First-principles data

According to hybrid DFT (HSE06), Eu2MnSbO7 (Imma) has a largest absolute integrated magnetization in any Eu atomic sphere of 5.89 μB and a largest absolute integrated magnetization in any Mn atomic sphere of 3.39 μB.
According to DFT (r2SCAN), tetragonal Y<sub>2</sub>CoCuC (P4/mmm) has a ħω_p of 3.17 eV, a v<sub>F</sub>,rms of 3.98 ×10⁵ m/s, a product of resistivity and mean free path of 20.8 ×10⁻¹⁶ Ω m², a smallest principal plasma frequency of 3.00 eV, a largest principal plasma frequency of 3.48 eV and a resistivity–mean free path product along the best axis of 18.2 ×10⁻¹⁶ Ω m².